Computed values

r²SCAN gives Pd5Hg in Cmmm a density of states N(E) averaged over approximately EF ± 0.2 eV of 1.143 states/eV per atom.
r²SCAN gives Hf1 Re1 Ti2 in No. 71 a density of states N(E) averaged over approximately EF ± 0.2 eV of 0.870 states/eV per atom and a mean Fermi speed of 2.914 10⁵ m/s.
HSEsol gives Cd1 Si1 Sr2 in No. 38 (in the unit cell of Sr2InSi) a density of states N(E) averaged over approximately EF ± 0.2 eV of 0.479 states/eV per atom and a mean Fermi speed of 2.894 10⁵ m/s.
r²SCAN predicts that Pd3In in Pm-3m (+2% uniaxial strain along [001], other dimensions held) has a density of states N(E) averaged over approximately EF ± 0.2 eV of 0.740 states/eV per atom, a mean Fermi speed of 3.819 10⁵ m/s, an E_strain of 3.419 meV per atom and a uniaxial stress (+ tensile, − compressive) of 3.424 GPa.
HISS gives Ba2 C1 P2 Sc2 in No. 139 a density of states N(E) averaged over approximately EF ± 0.2 eV of 0.053 states/eV per atom.
r2SCAN+D3(BJ) predicts that Br3 I1 Zn2 in No. 115 has a density of states N(E) averaged over approximately EF ± 0.2 eV of 0.124 states/eV per atom.
HSE gives Ca1 Pd2 Sn1 in No. 166 (uniaxially strained by +1.5% along [1-100]) a density of states N(E) averaged over approximately EF ± 0.2 eV of 0.423 states/eV per atom, a mean Fermi speed of 8.144 10⁵ m/s, an E_strain of 1.484 meV per atom and a uniaxial stress (+ tensile, − compressive) of 1.544 GPa.
PBEsol+SOC predicts that Al4 Nb1 Rh1 Ti2 in No. 47 has a density of states N(E) averaged over approximately EF ± 0.2 eV of 0.693 states/eV per atom.
HSE predicts that B2 Co2 Sc1 in No. 70 has a density of states N(E) averaged over approximately EF ± 0.2 eV of 0.330 states/eV per atom.
r²SCAN predicts that Ge2 Ir1 in No. 191 has a density of states N(E) averaged over approximately EF ± 0.2 eV of 0.805 states/eV per atom and an energy per atom referenced to the Fm-3m structure of 905.3 meV per atom.
TM gives Ag2 Ga1 Sc1 in No. 123 a density of states N(E) averaged over approximately EF ± 0.2 eV of 0.435 states/eV per atom and a mean Fermi speed of 5.348 10⁵ m/s.
BEEF-vdW gives Si4 Ti1 W5 in No. 123 a density of states N(E) averaged over approximately EF ± 0.2 eV of 0.793 states/eV per atom.